DFT results

Au substituting for Ni in Pt2NiZn (space group P4/mmm) (1 in 8) was studied in GGA-PBEsol, where its lattice constant a equals 3.900 Å, its lattice constant c equals 3.574 Å, its mean distance from the doped site to its 12 nearest neighbours equals 2.739 Å and its change in volume per atom equals 1.888 %.
Within HSE06 hybrid DFT, Ga2SbAs (space group No. 65) (remark: doubtful: two programs disagree under PBEsol) is found to have a lattice constant a of 10.00 Å and a lattice constant b of 10.44 Å.
Zn substituting for Co (12-fold site) in gamma′-Co4N (1 in 32) was studied in GGA-PBEsol, where its lattice constant a equals 3.673 Å, its mean distance from the doped site to its 12 nearest neighbours equals 2.650 Å and its change in volume per atom equals 0.233 %.
O substituting for S (site 1 of 2) in BaSr2S3 (space group No. 71) (1 in 15) was studied in r2SCAN meta-GGA, where its lattice constant a equals 4.330 Å, its lattice constant b equals 6.103 Å, its lattice constant c equals 13.03 Å, its mean distance from the doped site to its 6 nearest neighbours equals 2.894 Å and its change in volume per atom equals -2.663 %.
Mg3Sc3Rh2 (space group No. 189) was studied in r2SCAN meta-GGA, where its lattice constant a equals 7.528 Å and its lattice constant c equals 3.226 Å.
Within r2SCAN meta-GGA, Sn substituting for S (site 1 of 2) in 4H-ZnS (space group No. 186) (1 in 16) is found to have a lattice constant a of 3.814 Å, a lattice constant c of 12.75 Å, a mean distance from the doped site to its 4 nearest neighbours of 2.564 Å and a change in volume per atom of 2.580 %.
Within r2SCAN meta-GGA, Zn8AgSe9 (space group No. 160) (far pair) is found to have a lattice constant a of 12.02 Å, a lattice constant c of 19.93 Å and a shortest distance between the two Ag atoms of 6.675 Å.
Zr5Sb3As (space group No. 193) was studied in r2SCAN meta-GGA, where its lattice constant a equals 8.638 Å and its lattice constant c equals 5.937 Å.
Within r2SCAN meta-GGA, Ga substituting for Sn in SrMgAlSn2 (space group I-4m2) (1 in 10) is found to have a lattice constant a of 4.553 Å, a lattice constant c of 12.80 Å, a mean distance from the doped site to its 5 nearest neighbours of 2.717 Å and a change in volume per atom of -2.075 %.
Within r2SCAN meta-GGA, Y6PdBi2 (space group No. 157) is found to have a lattice constant a of 8.454 Å and a lattice constant c of 4.157 Å.
Ti4NbMo3C4 (space group No. 160) was studied in r2SCAN meta-GGA, where its lattice constant a equals 5.989 Å and its lattice constant c equals 14.95 Å.
Within r2SCAN meta-GGA, Ag substituting for Pt in Pt2In3 (space group P-3m1) (8.33% Ag) is found to have a lattice constant a of 4.577 Å, a lattice constant c of 5.586 Å, a mean distance from the doped site to its 11 nearest neighbours of 2.942 Å and a change in volume per atom of 0.776 %.
Mg2CdZn2Se5 (space group No. 119) was studied in HSE06 hybrid DFT, where its lattice constant a equals 4.155 Å, its lattice constant c equals 29.60 Å, its density equals 4.463 g/cm³, its mean distance to the nearest neighbour equals 2.528 Å and its shortest distance between two atoms equals 2.487 Å.
Within r2SCAN meta-GGA, NaO (space group No. 194) is found to have a lattice constant a of 3.680 Å and a lattice constant c of 8.320 Å.
Cl substituting for C in Ta2GaC MAX phase (1 in 8) was studied in r2SCAN meta-GGA, where its lattice constant a equals 3.094 Å, its lattice constant c equals 13.97 Å, its mean distance from the doped site to its 6 nearest neighbours equals 2.439 Å and its change in volume per atom equals 2.208 %.
PtAuAl4 (space group P4/mmm) was studied in r2SCAN meta-GGA, where its lattice constant a equals 4.207 Å and its lattice constant c equals 5.973 Å.
Mn substituting for Cu in Sr2Cu2SSeF2 (space group No. 99) (1 in 8) was studied in r2SCAN meta-GGA, where its lattice constant a equals 4.005 Å, its lattice constant c equals 8.782 Å, its mean distance from the doped site to its 8 nearest neighbours equals 2.675 Å and its change in volume per atom equals 0.864 %.
Within r2SCAN meta-GGA, Fe substituting for Co (site 1 of 2) in Co3NiSi8 (space group P4/mmm) (1 in 12) is found to have a lattice constant a of 3.762 Å, a lattice constant c of 10.67 Å, a mean distance from the doped site to its 8 nearest neighbours of 2.293 Å and a change in volume per atom of 0.102 %.
Within r2SCAN meta-GGA, SrFe2P4 (space group No. 139) is found to have a lattice constant a of 6.602 Å and a lattice constant c of 5.321 Å.
Within r2SCAN meta-GGA, HgGaAlS3Se (space group No. 1) is found to have a lattice constant a of 5.622 Å, a lattice constant b of 5.678 Å and a lattice constant c of 6.479 Å.
TaIrRh (space group No. 194) was studied in r2SCAN meta-GGA, where its lattice constant a equals 4.390 Å and its lattice constant c equals 5.458 Å.
Within r2SCAN meta-GGA, Cd substituting for Ga (site 2 of 4) in Ga4Al4AsSb7 (space group No. 8) (12.5% Cd) is found to have a lattice constant a of 14.36 Å, a lattice constant b of 4.297 Å, a lattice constant c of 15.05 Å, a mean distance from the doped site to its 4 nearest neighbours of 2.761 Å and a change in volume per atom of 0.979 %.
Within GGA-PBEsol, Ta substituting for Zr in Mg2ZrNi9 (space group No. 166) (1 in 4) is found to have a lattice constant a of 4.694 Å, a lattice constant c of 23.37 Å, a mean distance from the doped site to its 20 nearest neighbours of 2.958 Å and a change in volume per atom of -0.609 %.
MnPd6In (space group No. 123) was studied in r2SCAN meta-GGA, where its lattice constant a equals 3.944 Å and its lattice constant c equals 7.920 Å.